{"compound": "Sr₂ZrSe₄", "space_group": "Pbam, #55", "method": "r²SCAN+rVV10 shifted to the HSE06 gap", "refractive index at 589 nm for light polarized along a": 2.80, "refractive index at 589 nm for light polarized along b": 2.85, "RI at 589 nm (along c)": 3.34}